Calculated properties

r2SCAN ΔSCF on r2SCAN+rVV10 geometries run on bare monoclinic-phase ZrO2 (-111) substrate, C atom (bonded to 3 H and N; C-N 1.43 Å) of intact adsorbed Ta(NMe2)5, areal coverage of 0.75 per square nanometer (remark: not checked against measurements; partly dissociated, with a bond stretched by over 18%) finished: core-level C 1s binding-energy shift relative to C bonded to 3 H and N in gaseous Ta(NMe2)5 = 0.09 eV, initial-state part of the C 1s shift (relative to C bonded to 3 H and N in gaseous Ta(NMe2)5) = 1.42 eV, final-state (screening) part of the C 1s shift (relative to C bonded to 3 H and N in gaseous Ta(NMe2)5) = -1.33 eV
PBEsol ΔSCF on r2SCAN+rVV10 geometries run on bare β-Si3N4 (0001) surface, C atom (in C3H7O; bonded to 3 H and C; one of 2 alike) of reacted AlMe2(OiPr) (split into Al (on N), 2 × CH3 (on Si) and C3H7O (on Si)), areal coverage of 0.67 per square nanometer (remark: not checked against measurements; the surface is metastable, as it has a lower form; other products may be lower) finished: carbon 1s core-electron binding energy shift (ΔCEBE) relative to C bonded to 3 H and one C in gaseous (CH3)2AlOCH(CH3)2 = -0.47 eV